Calculated properties

titanium telluride (TiTe5) (Cmcm, no. 63) by rev-vdW-DF2 => density 6.03 g/cc, E_hull (compound itself excluded from the hull) 9 meV/atom, total density of states (TDOS) at EF 0.21 per eV per atom
LiSi3B2 (Cm), (100) surface by r2SCAN meta-GGA => surface energy 0.7 J/m2
CaWN2 (P21/m) by r2SCAN meta-GGA => density 9.07 g/cc, E_hull (compound itself excluded from the hull) 165 meV/atom, cohesion energy 5.83 eV/atom, total density of states (TDOS) at EF 0.17 per eV per atom
magnesium aluminum carbide (MgAl2C2) (P-3m1, no. 164), temperature: 300 by Boltzmann equation in PET-MAD, on a structure that the potential relaxed and DFT didn't => average phonon thermal conductivity at room temperature from Boltzmann transport with an ML potential 20.51 W/m-K, largest eigenvalue of the κl tensor at room temperature (MLIP + BTE) 22.37 W/m-K, smallest principal value of the MLIP-based BTE lattice thermal conductivity tensor at room temperature 16.78 W/m-K, ratio of maximum to minimum directional lattice thermal conductivity at room temperature from the Boltzmann transport equation with a machine learning interatomic potential 1.33, isotropic average of κl at room temperature in the absence of isotopic disorder (MLFF-based Boltzmann transport calculation) 21.10 W/m-K, phonon ⟨Γ/ω⟩ at room temperature (MLIP, BTE) 1.36 %